We ran r2SCAN+rVV10 on Sr3ZrSn2O9 [Cmmm] (remark: doubtful) and found that its m_h* (harmonic average over directions) is 1.156 mₑ.

When ZrTiO4 [Pc] is calculated with LDA (remark: doubtful), the m_h* (harmonic average over directions) is 2.700 mₑ.

We ran revPBE on MgTa2O6 [P4_2/mnm] (under an applied pressure of 16 GPa) and found that its m_h* (harmonic average over directions) is 1.764 mₑ.

When B1 KBr is calculated with LDA, the m_h* (harmonic average over directions) is 1.070 mₑ.

We ran GGA-PBEsol on ZnCdSi2O6 [Cm] (+1.5% biaxial strain in the (010) plane, other dimensions held) (remark: doubtful) and found that its m_h* (harmonic average over directions) is 0.808 mₑ.

We ran PBEsol+D3 on AuGaCl4 [C2/m] and found that its m_h* (harmonic average over directions) is 1.735 mₑ.

When Li2TaNbO6 [R-3] (at 12 GPa) is calculated with GLLB-SC (remark: doubtful), the m_h* (harmonic average over directions) is 0.971 mₑ.

When Y3Ga4N7 [C2/m] is calculated with GGA-PBEsol, the m_h* (harmonic average over directions) is 0.566 mₑ.

We ran GLLB-SC on AlNbO4 [Imm2] ((001) biaxial strain, ε = +2%) (remark: doubtful) and found that its m_h* (harmonic average over directions) is 3.703 mₑ.

When GaAl3O6 [R3] (-2.4% biaxial strain in the (0001) plane) is calculated with GGA-PBE (remark: doubtful), the m_h* (harmonic average over directions) is 1.878 mₑ.

When Ca2Mg4AsBi3 [Cm] is calculated with PBE+D3(BJ), the m_h* (harmonic average over directions) is 0.111 mₑ.

We ran LDA on Ga4Al3N7 [R3m] and found that its m_h* (harmonic average over directions) is 0.705 mₑ.

We ran GGA-PBE on ZrHf3O8 [P-4m2] (on the lattice of ZrTi3O8) (remark: doubtful) and found that its m_h* (harmonic average over directions) is 0.967 mₑ.

We ran PBEsol+D3(BJ) on SrAl2Se4 [Cccm] (remark: doubtful) and found that its m_h* (harmonic average over directions) is 0.703 mₑ.

When ordered Al0.75In0.25N [Cm] (+1.5% uniaxial deformation along [010], cell otherwise fixed) is calculated with GGA-PBEsol (remark: doubtful), the m_h* (harmonic average over directions) is 1.054 mₑ.

When B3N2P [Cm] (+2.4% uniaxial deformation along [010], cell otherwise fixed) is calculated with LDA, the m_h* (harmonic average over directions) is 0.538 mₑ.

When ordered HfSn0.5Si0.5O4 [I-4m2] is calculated with LDA (remark: doubtful), the m_h* (harmonic average over directions) is 3.433 mₑ.

When Sr2MgWO6 [I4/m] (uniaxial strain ε = +1.6% along [001]) is calculated with GGA-PBEsol (remark: doubtful), the m_h* (harmonic average over directions) is 2.078 mₑ.

Measurements on SiC (6H, P63mc) find a hole mass of 1 m_e (p-type, Hall measurements). When 24R-SiC [R3m] (-0.5% biaxial strain in the (0001) plane) is calculated with GFN1-xTB (tight binding), the m_h* (harmonic average over directions) is 0.918 mₑ.

We ran r²SCAN on In3Al5As8 [P3m1] and found that its m_h* (harmonic average over directions) is 0.252 mₑ.

When BaCl2 [P-62m] (-0.5% uniaxial strain along [11-20]) is calculated with LAK, the m_h* (harmonic average over directions) is 1.206 mₑ.

When Y2GeSiO7 [Cm] ((010) biaxial strain, ε = +0.5%) is calculated with r²SCAN (remark: doubtful), the m_h* (harmonic average over directions) is 3.040 mₑ.

When natroxalate (NaCO2) (uniaxial strain ε = +0.5% along [010]) is calculated with GLLB-SC (remark: doubtful: the differences between the cells may be largely numerical noise or rounding), the m_h* (harmonic average over directions) is 3.024 mₑ.

When Ba3Sn2As4 [P21/c] is calculated with LDA, the m_h* (harmonic average over directions) is 1.056 mₑ.

When MgZn3O4 [P3m1] is calculated with r²SCAN, the m_h* (harmonic average over directions) is 0.912 mₑ.

When La2Si2O7 [Cmc2_1] is calculated with GGA-PBEsol (remark: doubtful), the m_h* (harmonic average over directions) is 2.946 mₑ.

We ran GGA-PBEsol on CaPbTi2O6 [P4mm] (uniaxial strain ε = -2.4% along [110]) and found that its m_h* (harmonic average over directions) is 0.711 mₑ, its E_strained − E_unstrained is 3.985 meV/atom and its uniaxial stress σ (positive in tension) is -4.142 GPa.

We ran GGA-PBE on YIn2N3 [P-3m1] (remark: doubtful) and found that its m_h* (harmonic average over directions) is 0.670 mₑ.

When AgCuCl2 [P3m1] is calculated with GGA-PBE, the m_h* (harmonic average over directions) is 0.851 mₑ.

We ran GGA-PBE on ordered AlP0.6Sb0.4 [R3m] and found that its m_h* (harmonic average over directions) is 0.249 mₑ.

When Sn2SbVO6 [Amm2] is calculated with GGA-PBE (remark: doubtful), the m_h* (harmonic average over directions) is 0.551 mₑ.

When Zr2N2O [P1] (-3% uniaxial strain along [001]) is calculated with GGA-PBE (remark: doubtful), the m_h* (harmonic average over directions) is 0.947 mₑ.